DFT results

MoRu (P4/mmm, #123) was studied in r2SCAN+rVV10, where its density of states within about 0.2 eV of the Fermi energy equals 1.002 states/eV per atom and its average Fermi velocity equals 6.273 10⁵ m/s.

PdNi (P-6m2, #187) ((10-10) biaxial strain, ε = +1.5%) was studied in SCAN, where its density of states within about 0.2 eV of the Fermi energy equals 1.976 states/eV per atom, its average Fermi velocity equals 2.050 10⁵ m/s, its spin polarization ratio near the Fermi energy equals -86.15 % and its maximum spin magnetic moment on a single atom equals 0.953 μB.

hexagonal close-packed Re was studied in LDA, where its density of states within about 0.2 eV of the Fermi energy equals 0.876 states/eV per atom and its average Fermi velocity equals 5.453 10⁵ m/s.

Within PBE, ZrTaSiGe (Pmmm, #47) (pressure: 12 GPa) is found to have a density of states within about 0.2 eV of the Fermi energy of 0.439 states/eV per atom.

TiNi4Al (F-43m, #216) ((001)-plane biaxial strain: -2.4%, cell clamped out of plane) was studied in r2SCAN, where its density of states within about 0.2 eV of the Fermi energy equals 0.745 states/eV per atom, its strain energy Es equals 20.98 meV per atom and its mean in-plane normal stress in the tension-positive convention equals -11.97 GPa.

Within PBE, Sn3Ge3Si4 (Imm2, #44) (under uniaxial strain of -0.75% in the [010] direction) (remark: doubtful) is found to have a density of states within about 0.2 eV of the Fermi energy of 0.089 states/eV per atom.

MgCu3S4 (P4mm, #99) (pressure: 16 GPa) was studied in PBE, where its density of states within about 0.2 eV of the Fermi energy equals 0.311 states/eV per atom.

GeSiSb2Cl2 (Pmm2, #25) was studied in r2SCAN+D3(BJ), where its density of states within about 0.2 eV of the Fermi energy equals 0.354 states/eV per atom.

B20 NiSi (P213, #198) was studied in PBE, where its density of states within about 0.2 eV of the Fermi energy equals 0.347 states/eV per atom.

Ti2Au (I4/mmm, #139) (pressure: 1.5 GPa) was studied in SCAN (remark: doubtful), where its density of states within about 0.2 eV of the Fermi energy equals 0.420 states/eV per atom.

TiTaSiGe (Pmmm, #47) ((001) biaxial strain, ε = -1.5%) was studied in PBEsol (remark: doubtful: the average over energy may be far from the value at the Fermi level itself, and can even change the other way), where its density of states within about 0.2 eV of the Fermi energy equals 0.534 states/eV per atom.

CdSnAs2 (R-3m, #166) was studied in PBEsol+SOC, where its density of states within about 0.2 eV of the Fermi energy equals 0.543 states/eV per atom and its average Fermi velocity equals 7.722 10⁵ m/s.

Within PBE, Zr2RuN3 (P-3m1, #164) is found to have a density of states within about 0.2 eV of the Fermi energy of 0.347 states/eV per atom.

A two-dimensional crystal of NbSeTe (-2% in-plane biaxial strain) was studied in PBE, where its density of states within about 0.2 eV of the Fermi energy equals 0.981 states/eV per atom.

Cd3GeO4 (Cm, #8) was studied in r2SCAN, where its density of states within about 0.2 eV of the Fermi energy equals 0.154 states/eV per atom.

Hf3Mn (P4/mmm, #123) was studied in PBE, where its density of states within about 0.2 eV of the Fermi energy equals 1.278 states/eV per atom and its average Fermi velocity equals 2.871 10⁵ m/s.

InLiO (P4/mmm, #123) ((110)-plane biaxial strain: +1.6%, cell clamped out of plane) was studied in PBE, where its density of states within about 0.2 eV of the Fermi energy equals 0.146 states/eV per atom.

Ta3Mo (P2/m, #10) was studied in rev-vdW-DF2, where its density of states within about 0.2 eV of the Fermi energy equals 1.067 states/eV per atom.

HfSnSe4 (Cmmm, #65) was studied in PBEsol, where its density of states within about 0.2 eV of the Fermi energy equals 0.184 states/eV per atom and its total energy with respect to the R-3m structure equals -38.06 meV per atom.

Within PBE, VMoN2 (P-3m1, #164) is found to have a density of states within about 0.2 eV of the Fermi energy of 0.470 states/eV per atom and an average Fermi velocity of 4.893 10⁵ m/s.

Within PBEsol, W6GaAl (Pm-3, #200) (under uniaxial strain of -2.4% in the [110] direction) is found to have a density of states within about 0.2 eV of the Fermi energy of 0.391 states/eV per atom, a strain energy Es of 10.03 meV per atom and an applied uniaxial stress (σ > 0 for tension) of -8.843 GPa.

Within AM05, Mo6InAs (Pm-3) is found to have a density of states within about 0.2 eV of the Fermi energy of 0.519 states/eV per atom.

Within LDA, Ta2Se5 (Cmmm, #65) (remark: doubtful: the average over energy may be far from the value at the Fermi level itself, and can even change the other way) is found to have a density of states within about 0.2 eV of the Fermi energy of 0.607 states/eV per atom.

LaRu3Si2 (P6/mmm, #191) was studied in LDA, where its density of states within about 0.2 eV of the Fermi energy equals 0.942 states/eV per atom.

Experiment gives Fe4N (perovskite type, Pm-3m) an ordered moment of 2 μB (for Fe, Fe(f) site). Within LDA, Fe4N (R-3m) is found to have a density of states within about 0.2 eV of the Fermi energy of 1.361 states/eV per atom, a spin polarization ratio near the Fermi energy of 16.25 % and a maximum spin magnetic moment on a single atom of 2.161 μB.

Within revTPSS, TaWMoN3 (Amm2) is found to have a density of states within about 0.2 eV of the Fermi energy of 0.461 states/eV per atom.

Within WC, TiSi (Cmmm) (+2% biaxial strain in the (001) plane, other dimensions held) is found to have a density of states within about 0.2 eV of the Fermi energy of 0.602 states/eV per atom.

Pt2Ir2GeSi3 (Pm) (on the lattice of Pt2Ni2GeSi3) was studied in SCAN, where its density of states within about 0.2 eV of the Fermi energy equals 0.146 states/eV per atom.

Within PBE, NbSiC2 (R3m, #160) (+5.4% shear deformation between [11-20] and [1-100]) is found to have a density of states within about 0.2 eV of the Fermi energy of 0.473 states/eV per atom, an average Fermi velocity of 3.307 10⁵ m/s, a strain energy Es of 14.09 meV per atom and a shear stress τ of 6.729 GPa.

Ba2TaIrO6 (P4/mmm, #123) ((001) biaxial strain, ε = +4.5%) was studied in PBEsol, where its density of states within about 0.2 eV of the Fermi energy equals 0.415 states/eV per atom, its strain energy Es equals 60.12 meV per atom and its mean in-plane normal stress in the tension-positive convention equals 14.41 GPa.

Within RPBE, epsilon-Cu3Sn (Pmmn, #59) ((001) biaxial strain, ε = +1.5%) is found to have a density of states within about 0.2 eV of the Fermi energy of 0.246 states/eV per atom.

Within LDA, TiC (P63/mmc, #194) is found to have a density of states within about 0.2 eV of the Fermi energy of 0.125 states/eV per atom and a relative energy (rocksalt phase = 0) of 319.5 meV per atom.